First-principles data

DD-r2SCAN predicts that a nearest-neighbor N_C–F_i pair in 4H-silicon carbide [P63mc] (ground-state configuration in each charge state) (remark: not checked against measurements) has a relaxation volume in charge state 0 of 5.8 Å3, a biaxial strain coefficient of the formation energy, (001) plane, tensile strain positive, charge state q = 0 of -160 meV/%, a minimum ∂E_form/∂ε over orientations, uniaxial tension along [100] with lateral relaxation, charge state 0 of -68 meV/% and a strain derivative of the defect formation energy for uniaxial stress along [100] (tensile strain positive), charge state 0, maximum over defect orientations of -61 meV/%.
r2SCAN+rVV10//rev-vdW-DF2 predicts that the dissociation of adsorbed CH3N(C)CH2CH into adsorbed CH3N(C)CH2C and H on the Al/Co-terminated CoAl(110) surface (remark: the same calculation in rev-vdW-DF2 missed its lab check; the energy of spin polarization is rev-vdW-DF2's; the program warned about an electronic state; the slab's lower magnetic state isn't used) has an activation energy from the adsorbed reactant of 0.12 eV.
PBE0-D3(BJ) predicts that gaseous PdMe2(PMe3)2 has an interatomic distance between the central palladium atom and the carbon atom of the ligand of 2.091 Å, an interatomic distance between the central palladium atom and the phosphorus atom of the ligand of 2.291 Å, an IAO atomic charge at the Pd centre of 0.35 e and a QTAIM charge on the central Pd of 0.12 e.
rev-vdW-DF2 gives the CH2C(O)CHNCH2O* + O* → CH2C(O)CHNCHO* + OH* step on the (111) surface of Cu (remark: not checked against measurements) a ΔrE for separately adsorbed species of -0.60 eV.
LAK on r2SCAN geometries gives InGaZnO4 (R3m) with Ti on 11.1% of the Zn sites (1.4×10²¹ cm⁻³) (crystal with Ga and Zn in separate layers, periodic array of neutral dopants, at the undoped r2SCAN lattice, no spin-orbit coupling) (remark: not checked against measurements) a shift of the valence band maximum on doping, referenced to the host atomic cores of -0.177 eV, a Bloch spectral weight of the VB edge of 72 %, a Ti character of the VBM of 0.6 %, a VBM spin splitting (minority − majority) of 0.002 eV, a CBM energy of the doped crystal relative to the pristine CBM, after alignment at the host cores of 0.015 eV and a fraction of spectral weight preserved at the conduction band edge of 98 %.
r2SCAN-D4//ωB97X-D3(BJ) gives the Ru(CO)3(PF3)⁺ + CO + 2e⁻ channel in electron ionization of gas-phase Ru(CO)4(PF3) (remark: not checked against measurements) a thermochemical onset at 0 K of 9.30 eV.
transition-state theory on r2SCAN+rVV10 gives the reaction MoCl5 → MoCl4* + Cl* at a full inhibitor layer of butyltrihydroxysilane (bound by Si(nBu)(OH)3 → SiC4H11O3* + ½ H2; 5.6 per nm²) on clean TiN (100) facet (surface cell area 1.78 nm², p = 10 Pa) (remark: not checked against measurements; a surface atom is drawn up, over an unknown barrier; from a constrained structure, not a true saddle; the adsorbed precursor is ionized, so this holds only at about one per cell; the final products' energy is unknown; with estimated vibrations) a base-10 logarithm of the per-site net rate in s⁻¹ at 250 °C, assuming no competing reactions of -41.7, a base-10 logarithm of the per-site net rate in s⁻¹ at 400 °C, assuming no competing reactions of -32.9 and a base-10 logarithm of the per-site net rate in s⁻¹ at 550 °C, assuming no competing reactions of -27.3.
HSE06 predicts that LiAg2Ge [Fm-3m] (r2SCAN structure) has a Sharvin conductance per unit area through the (001) plane of 0.647 ×10¹⁵ S/m², a Sharvin conductance per unit area through the (110) plane of 0.639 ×10¹⁵ S/m² and a Sharvin conductance per unit area through the (111) plane of 0.646 ×10¹⁵ S/m².
harmonic transition-state theory on optB88-vdW//rev-vdW-DF2 predicts that breakdown of SiCl2CH3 already adsorbed on ruthenium (0001) into CH3* and SiCl2* (remark: the same calculation in rev-vdW-DF2 missed its lab check on barriers) has a decadic logarithm of the forward rate coefficient in s⁻¹ at 200 °C of 4.4, a decadic logarithm of the forward rate coefficient in s⁻¹ at 300 °C of 5.8, a decadic logarithm of the forward rate coefficient in s⁻¹ at 400 °C of 6.7 and a log10(k_rev/s⁻¹) at 300 °C, per site at unit coverages of 5.9.
harmonic transition-state theory on r2SCAN+rVV10//rev-vdW-DF2 gives the reaction CCCCC* → CCC* + C2* on Rh(111) (remark: the same calculation in rev-vdW-DF2 missed its lab check on barriers; the slab's lower magnetic state isn't used) a decadic logarithm of the forward rate coefficient in s⁻¹ at 200 °C of -3.5, a decadic logarithm of the forward rate coefficient in s⁻¹ at 300 °C of -0.7, a decadic logarithm of the forward rate coefficient in s⁻¹ at 400 °C of 1.3 and a log10(k_rev/s⁻¹) at 300 °C, per site at unit coverages of 0.3.
DD-RSH-CAM gives an O_Sb center in cubic aluminum antimonide a shortest O–Al bond length, q = +1 of 1.73 Å, an O displacement from the ideal lattice site, charge state +1 of 0.93 Å, a shortest O–Al bond length, q = -1 of 1.87 Å, an O displacement from the ideal lattice site, charge state -1 of 0.87 Å, a shortest O–Al bond length, q = -2 of 1.84 Å and an O displacement from the ideal lattice site, charge state -2 of 0.93 Å.
B3LYP-D4/C-PCM predicts that the second transition state in the aqueous cleavage of the Si-O bond of Si(OH)2-O in the ring Si(OH)2O(Si(OH)2O)3 (a cluster model of SiO2) by OH⁻ (3 further explicit waters, etchant at 1 mol/L, associative path; at this point: Si-O breaks) has a Si–O_LG distance (LG: leaving group) of 2.275 Å and an absolute value of the imaginary frequency of 190 cm⁻¹.